Simulation summary

Intact adsorbed NbCl5 on Ir(111), with a quarter layer of O in fcc hollows (2×2) (coverage 0.98 per nm²) was studied in r2SCAN on r2SCAN+rVV10 geometries (remark: partly dissociated, with a bond stretched by over 18%; at best metastable, as a reacted form is lower; a bond of the surface opens), where its work function after adsorption equals 6.50 eV. An F atom (bonded to 2 Ga of the surface) of reacted HF (split into F (on Ga) and H (on O)) on bare (010) β-Ga₂O₃ (adsorbed at an areal density of 0.73/nm²) was studied in r2SCAN ΔSCF on r2SCAN+rVV10 geometries (remark: its lab check passed, but had no case like this; the surface is metastable, as it has a lower form; other products may be lower), where its EB(F 1s) (adsorbate-free surface E_vac = 0, calibrated to one experimental line) equals 691.40 eV. A freestanding 2.94-nm-thick (0001)-oriented thin film of Ta₂N (#164) (18 atomic layers, Ta termination top and bottom, bulk-truncated d12(Ta–N) = 1.26 Å, 300 K, I ∥ [112̄0], site-projected within atomic spheres) was studied in DFT-r2SCAN, where its relative contribution of atomic layer 1 from the top (tantalum) to the ballistic conductance equals 7.2 %, its relative contribution of atomic layer 2 from the top (nitrogen) to the ballistic conductance equals 1.3 %, its relative contribution of atomic layer 3 from the top (tantalum) to the ballistic conductance equals 7.3 %, its relative contribution of atomic layer 4 from the top (tantalum) to the ballistic conductance equals 6.2 %, its relative contribution of atomic layer 5 from the top (nitrogen) to the ballistic conductance equals 1.3 % and its relative contribution of atomic layer 6 from the top (tantalum) to the ballistic conductance equals 8.8 %. The Rh interstitial (Rhᵢ) in beta-Si₃N₄ (charge +2, spin 1/2, about Ci symmetry, nucleus: Si with 4 N at 1.70 to 1.78 Å, 2.84 Å from the atom with the most spin, mean of 2 alike) was studied in r2SCAN on HSE06 geometries (remark: the isotropic part lacks core polarization), where its Fermi-contact hyperfine coupling a for silicon-29 equals 3.44 MHz and its ²⁹Si anisotropic HFCC A_aniso (A∥ = A_iso + 2A_aniso) equals -0.58 MHz. Within rev-vdW-DF2, cyclo[C(CH₃)(SiI₃)CHCHCHCH] species on Si-terminated ZrSi₂(021) (indexed in the c < a < b cell) (remark: this method missed its lab check) is found to have a surface binding energy of the adsorbate, Eb (negative if bound) of -1.27 eV and a formation energy relative to CH₄(g), SiH₄(g), HI(g) and H₂(g) of 3.12 eV. Within DFT-PBEsol, a single Pd atom adsorbed at an A-type, square-microfaceted step of Au(111) is found to have an energy change on moving from the terrace to the foot of the step of -0.928 eV. Within r2SCAN ΔSCF, a Zn atom (neighbours O at 1.86, 1.87 and 1.94 Å; nearest metal Zn at 3.03 Å; 2.13 Å from the defect) at an O vacancy (charge +2; the missing O was bonded to 1 In and 3 Zn; nearest metals Zn at 2.1 Å, Zn at 2.1 Å, In at 2.5 Å, Zn at 2.8 Å and In at 3.3 Å) in indium zinc oxide (amorphous, 1 In per 3 Zn) (remark: not checked against measurements; a learned potential made the glass; without the cell's charged background, about 0.2 eV higher per unit of positive charge) is found to have a Zn 2p XPS binding energy shift vs. the mean over Zn atoms in the defect-free film of 0.82 eV. The etch step (*O)2SiF2 + CF3(g) → (*O)SiF2• + *OCF3 (CF3• breaking the Si-O back bond, from the O side) on a-SiO₂ (4.1 F/nm²) (initial bonds (Å) of one Si at the site: F 1.56, F 1.58, O 1.60, O 1.61, bond broken: 1.61 Å, cell area: 1.45 nm²) was studied in r2SCAN+rVV10 (remark: this method missed its lab check on barriers; a lower path may exist; one patch of a glass that a learned potential made; one site of one small amorphous model; semilocal DFT tends to lower or remove radicals' barriers; the surface is metastable, as it has a lower form), where its Ea (from the adsorbed state) equals 2.45 eV, its E(TS) − E(separated reactants) equals 2.13 eV, its back-reaction barrier equals 0.47 eV and its ΔE‡_overall (maximum of Ej − Ei with state j after state i) equals 2.45 eV. gaseous HfF2(NMe2)2 (name: bis(dimethylamido)difluorohafnium) was studied in binary-encounter-Bethe (BEB) theory on G0W0 levels//ωB97X-D3(BJ) (remark: not checked against measurements), where its peak value of the total electron ionisation cross-section Q_ion equals 23.1 Å² and its incident electron energy at maximum ionization cross section equals 82 eV. Within PBE0-D3(BJ) on r2SCAN+rVV10 geometries, the reaction B-N + H2S → B-SH + H-N of one molecule with one B-N bond in amorphous sp²-bonded BN (lowest found in a search over such bonds) (remark: barely checked against measurements; the glass is a bond-switching model; probably about 0.2 eV too low, to judge by coupled cluster on molecules) is found to have an ETS (vs. free gas + empty glass) of 0.09 eV. Within rev-vdW-DF2, Mo(acac)3 adsorbed on Mo(110) precovered with 4.6 CH3 per nm² (1.75 nm² cell, acac: acetylacetonate) is found to have a q_Bader(ads) of -2.33 e, an adsorption-induced work function change of -0.57 eV and a harmonic ν_max of the adsorbate of 3088 cm^-1. Within DFT-r2SCAN, N on O's site in cubic Sc2O3 (Ia-3) (charge +4, C1 symmetry, local vibrational mode: the highest of 2) is found to have a fraction of the mode's kinetic energy localized on the defect's N atom of 0.59, a mode kinetic energy fraction on O at 1.36 Å from the defect's N of 0.25, a mode kinetic energy fraction on O at 1.37 Å from the defect's N of 0.16 and a vibration angle of the defect's N atom from a ⟨111⟩ direction of 19 degrees. The reaction H2O(g) → O(surface) + H2(g) on Ge(100)-(2×1) + 1 Cl per dimer atom + 0.8 O/nm² (A = 1.28 nm² per surface cell) was studied in RPBE//r2SCAN+rVV10 (remark: r2SCAN+rVV10 missed its lab check on metals; a rebuilt layer, which a real surface needn't reach), where its mean differential reaction energy over the range from zero to this coverage equals 0.51 eV. Within HISS, interstitial Ru in 4H-SiC (P63mc) (net spin 1 μB at charge -1 and 0 μB at charge -2) (remark: such values missed their lab check) is found to have an E(q = -1, Req of q = -2) − E(q = -1, Req of q = -1) of 0.56 eV, a Huang–Rhys factor S for relaxation in charge state -1 from the geometry of charge state -2 of 18, a ħΩ (charge -1, -1/-2 configuration coordinate) of 27 meV, an E(q = -2, Req of q = -1) − E(q = -2, Req of q = -2) of 0.64 eV, a Huang–Rhys factor S for relaxation in charge state -2 from the geometry of charge state -1 of 16 and a ħΩ (charge -2, -1/-2 configuration coordinate) of 35 meV. Within r2SCAN with semicore states, a Zn atom (bonded to 4 O at 1.93 to 2.26 Å) in amorphous Ga-Zn oxide (Ga:Zn = 1:5) (defect-free, quenched sample 7) (remark: such values missed their lab check; a learned potential made the glass) is found to have a C_Q (e²qQ/h) of ⁶⁷Zn of 35.0 MHz. P42/nmc tetragonal Hf₀.₅Zr₀.₅O₂ containing 6.25% strontium and 12.5% niobium on the metal sites (fully relaxed, single Hf₁₃Zr₁₃Nb₄Sr₂O₆₄ SQS) was studied in DFT-r2SCAN (remark: the same calculation in r2SCAN+rVV10 missed its lab check; the tetragonal cell is distorted, and is tetragonal only on average), where its tr(ε^S)/3 (static, relative) equals 38.0, its smallest principal component of the clamped static dielectric tensor equals 19.0, its middle eigenvalue of the static dielectric tensor at fixed strain equals 42.6 and its highest principal component of the static clamped-strain permittivity equals 52.3.